First-principles data

La2IrPdSi4 in Amm2; r2SCAN meta-GGA; mean Bader basin volume (La) 21.2 Å³; mean Bader basin volume (Ir) 24.2 Å³; mean Bader basin volume (Pd) 20.6 Å³; mean Bader basin volume (Si) 17.4 Å³
LiBaH3 in Pm-3m; r2SCAN meta-GGA; mean Bader basin volume (Li) 3.4 Å³; mean Bader basin volume (Ba) 25.4 Å³; mean Bader basin volume (H) 11.7 Å³
Ti4PdAl5 in P4/mmm; r2SCAN meta-GGA; mean Bader basin volume (Ti) 13.0 Å³; mean Bader basin volume (Pd) 21.3 Å³; mean Bader basin volume (Al) 16.8 Å³
C12H14N2O3S in P-1; r2SCAN+rVV10; mean Bader basin volume (C) 9.7 Å³; mean Bader basin volume (H) 6.2 Å³; mean Bader basin volume (O) 16.6 Å³; mean Bader basin volume (N) 14.9 Å³; mean Bader basin volume (S) 4.2 Å³
PbPa2F11 in Ibam; r2SCAN meta-GGA; mean Bader basin volume (Pb) 20.6 Å³; mean Bader basin volume (Pa) 16.3 Å³; mean Bader basin volume (F) 16.4 Å³
RbTlHg2Se4 in I222; r2SCAN+rVV10; mean Bader basin volume (Rb) 28.2 Å³; mean Bader basin volume (Tl) 24.9 Å³; mean Bader basin volume (Hg) 27.5 Å³; mean Bader basin volume (Se) 35.1 Å³
Cr5Mn in C2/m; r2SCAN meta-GGA; mean Bader basin volume (Cr) 13.2 Å³; mean Bader basin volume (Mn) 13.7 Å³
AgSbSe2 in Pnma; r2SCAN+rVV10; mean Bader basin volume (Ag) 22.9 Å³; mean Bader basin volume (Sb) 24.6 Å³; mean Bader basin volume (Se) 29.0 Å³
NaCu4O(PO4)2Cl in P21/c; r2SCAN+U; mean Bader basin volume (Na) 8.3 Å³; mean Bader basin volume (Cu) 10.2 Å³; mean Bader basin volume (P) 2.9 Å³; mean Bader basin volume (O) 14.0 Å³; mean Bader basin volume (Cl) 28.4 Å³
FeRh5Zn4 in P4/mmm; r2SCAN meta-GGA; mean Bader basin volume (Fe) 9.9 Å³; mean Bader basin volume (Rh) 16.2 Å³; mean Bader basin volume (Zn) 10.5 Å³
Sc2O3 in Pna21; r2SCAN meta-GGA; mean Bader basin volume (Sc) 8.8 Å³; mean Bader basin volume (O) 14.6 Å³
Fr2ReI6 in Fm-3m; r2SCAN+rVV10; mean Bader basin volume (Fr) 42.4 Å³; mean Bader basin volume (Re) 17.3 Å³; mean Bader basin volume (I) 46.0 Å³
LiHg2GaCl4 in Fddd; r2SCAN+rVV10; mean Bader basin volume (Li) 3.8 Å³; mean Bader basin volume (Hg) 41.4 Å³; mean Bader basin volume (Ga) 10.6 Å³; mean Bader basin volume (Cl) 32.4 Å³
Na2MgPaS4 in P2/m; r2SCAN meta-GGA; mean Bader basin volume (Na) 9.2 Å³; mean Bader basin volume (Mg) 6.0 Å³; mean Bader basin volume (Pa) 19.7 Å³; mean Bader basin volume (S) 32.3 Å³
Zr2CO in C2/c; r2SCAN meta-GGA; mean Bader basin volume (Zr) 12.2 Å³; mean Bader basin volume (C) 14.1 Å³; mean Bader basin volume (O) 12.1 Å³
Cs4Ca3H10 in I4/mmm; r2SCAN meta-GGA; mean Bader basin volume (Cs) 38.4 Å³; mean Bader basin volume (Ca) 14.6 Å³; mean Bader basin volume (H) 16.0 Å³
Hf2NbRu3 in P4/mmm; r2SCAN meta-GGA; mean Bader basin volume (Hf) 12.7 Å³; mean Bader basin volume (Nb) 13.7 Å³; mean Bader basin volume (Ru) 19.9 Å³
Fe2Pd5Zn in Pbam; r2SCAN meta-GGA; mean Bader basin volume (Fe) 10.8 Å³; mean Bader basin volume (Pd) 16.1 Å³; mean Bader basin volume (Zn) 10.9 Å³
AgAlBr4 in P-42c; r2SCAN+rVV10; mean Bader basin volume (Ag) 24.5 Å³; mean Bader basin volume (Al) 5.4 Å³; mean Bader basin volume (Br) 40.1 Å³
RbLaO2 in R-3m; r2SCAN meta-GGA; mean Bader basin volume (Rb) 25.4 Å³; mean Bader basin volume (La) 19.5 Å³; mean Bader basin volume (O) 17.1 Å³
Ti6Pb2O in P-3m1; r2SCAN meta-GGA; mean Bader basin volume (Ti) 13.4 Å³; mean Bader basin volume (Pb) 29.5 Å³; mean Bader basin volume (O) 10.1 Å³
RbBiHg2Br8 in P-1; r2SCAN+rVV10; mean Bader basin volume (Rb) 30.4 Å³; mean Bader basin volume (Bi) 21.8 Å³; mean Bader basin volume (Hg) 23.8 Å³; mean Bader basin volume (Br) 38.0 Å³
Rb3MgGe2Br9 in P-3m1; r2SCAN+rVV10; mean Bader basin volume (Rb) 30.8 Å³; mean Bader basin volume (Mg) 5.9 Å³; mean Bader basin volume (Ge) 16.4 Å³; mean Bader basin volume (Br) 38.4 Å³
C14 Laves phase ThTc2; r2SCAN meta-GGA; mean Bader basin volume (Th) 20.9 Å³; mean Bader basin volume (Tc) 18.5 Å³
ZrRh2Zn in P4/mmm; r2SCAN meta-GGA; mean Bader basin volume (Zr) 12.1 Å³; mean Bader basin volume (Rh) 18.2 Å³; mean Bader basin volume (Zn) 12.3 Å³
Zr3Co6Ge2 in Im-3m; r2SCAN meta-GGA; mean Bader basin volume (Zr) 15.9 Å³; mean Bader basin volume (Co) 12.6 Å³; mean Bader basin volume (Ge) 17.6 Å³
CsBa(CO3)2 in C2/c; r2SCAN meta-GGA; mean Bader basin volume (Cs) 36.4 Å³; mean Bader basin volume (Ba) 25.5 Å³; mean Bader basin volume (C) 3.4 Å³; mean Bader basin volume (O) 18.2 Å³
La2Ru2Cu in C2/c; r2SCAN meta-GGA; mean Bader basin volume (La) 21.9 Å³; mean Bader basin volume (Ru) 22.1 Å³; mean Bader basin volume (Cu) 17.9 Å³
Na2LiPaSe4 in P2/m; r2SCAN+rVV10; mean Bader basin volume (Na) 9.5 Å³; mean Bader basin volume (Li) 4.0 Å³; mean Bader basin volume (Pa) 19.9 Å³; mean Bader basin volume (Se) 37.7 Å³
Nb5In2 in C2/m; r2SCAN meta-GGA; mean Bader basin volume (Nb) 18.1 Å³; mean Bader basin volume (In) 21.2 Å³
TiCuIn in P63/mmc; r2SCAN meta-GGA; mean Bader basin volume (Ti) 12.4 Å³; mean Bader basin volume (Cu) 16.5 Å³; mean Bader basin volume (In) 21.2 Å³
GaSnI2Cl in Cmcm; r2SCAN+rVV10; mean Bader basin volume (Ga) 24.7 Å³; mean Bader basin volume (Sn) 24.3 Å³; mean Bader basin volume (I) 44.4 Å³; mean Bader basin volume (Cl) 32.1 Å³